HSE06@PBE gives the (100) surface plane of AlGa$_2$Sb$_3$ in Imm2 (6.6 Å slab) an electron affinity of 4.34 eV. HSE06@PBE gives a neutral sulfur interstitial in ordered WS$_{0.5}$Se$_{1.5}$ in P3m1 (24 atoms/cell) a calculated widest gap near the Fermi level of 0.961 eV and a calculated gap between filled and empty levels of 0.961 eV. SevenNet-0 (machine-learned potential) predicts that the (110) surface plane of NiPdGeSi in Pmm2 (7.0 Å slab) has a surface energy of 0.53 J/m². DFT (PBEsol) gives the (0001) surface of Mo3Sn in P63/mmc (7.0 Å film) a work function of 4.60 eV. DFT (PBEsol) gives the (110) surface plane of L10 CuAu in P4/mmm (6.1 Å slab) (remark: doubtful: it includes the strain energy of another functional's geometry) a surface energy of 1.48 J/m². Experiment gives PbTe (Fm-3m) a formation enthalpy of -69.5 kJ/mol. r2SCAN meta-GGA gives lead telluride in P6$_3$/mmc an energy of formation of -0.47 eV per atom. SCAN gives the (10$\bar{1}$0) surface plane of wurtzite Si$_{0.5}$Ge$_{0.5}$ in P6$_3$mc (H-passivated thin film, t = 10.2 Å) an ionization potential of 4.61 eV. r2SCAN meta-GGA gives an indium atom occupying a silicon lattice site (site 3 of 8) in SnGeSi$_4$ in Cm (1-in-24 replacement) (remark: doubtful) a density of states within about 0.4 eV of the Fermi level of 0.099 states/eV per atom. DFT (PBE) gives TiWN in P3m1 a bulk modulus of 258 GPa. HSE06 hybrid DFT gives a nanosheet of hafnium diselenide a calculated widest gap near the Fermi level of 1.177 eV and a calculated gap between filled and empty levels of 1.177 eV. PET-OMat-S (machine-learned potential) gives NiHfSi$_2$ in Pmn2$_1$ an energy of formation of -0.54 eV per atom. PBE+D3(BJ) predicts that Mo$_2$WS$_3$Se$_3$ in Cm has a volume of 18.4 Å³ per atom. PBE+D3(BJ) gives a neutral vacancy on the zirconium sublattice in zirconium nitride chloride in R$\bar{3}$m (24 atoms/cell) (remark: doubtful: the moment doesn't fit the electron count, so bands are partly filled on this k-mesh) a net spin moment of the cell of 2.653 μB and a largest spin moment on one atom of 0.371 μB. Experimentally, Ge (Fd-3m) has a vacancy formation energy of 2 eV (quenching). r2SCAN meta-GGA gives a neutral lattice vacancy in BC8 germanium (32 atoms per supercell, pure elements as reference) a defect formation energy of 1.49 eV. DFT (PBEsol) gives ordered AlP$_{0.5}$As$_{0.5}$ in Pm a mean electron mass of 0.31 electron masses. HSE06 hybrid DFT predicts that a nanosheet of Zr$_2$N$_2$ClBr in R3m (2L) has a calculated smallest direct gap of 2.924 eV.